DFT results

A Ga atom (bonded to 4 O; 2.47 Å from the defect) at an O vacancy with one H 4.0 Å away (charge +1; as H on metal; the missing O was bonded to 3 Ga; the metals nearest to the vacant site are Ga at 1.7 Å, Ga at 2.1 Å, Ga at 2.4 Å, Ga at 3.0 Å and Ga at 3.4 Å) in amorphous Ga-Zn oxide (Ga:Zn = 5:1) was studied in LAK on r2SCAN geometries (remark: such values missed their lab check; a learned potential made the glass; includes a lasting rearrangement of the glass; the sign means little, as η is near 1), where its ⁷¹Ga quadrupole coupling C_Q (eQV_zz/h) equals 16.1 MHz.
Within self-consistent HSE06 on r2SCAN+rVV10 geometries, a shorted capacitor of tetragonal (P4mm) BaTiO3 (001) between Pt(001) electrodes (17 cation planes thick, ending in TiO2, fcc Pt strained to fit the film, abrupt single-domain model) (remark: not checked against measurements; carriers spilled into the film in r2SCAN+rVV10, so barriers and fields reflect a pinned band edge, not the interface; sensitive to the k-mesh; a hybrid is unreliable in the metal) is found to have an E⊥ in the film (normal to the film plane, negative if opposing P) of -2.9 MV/cm.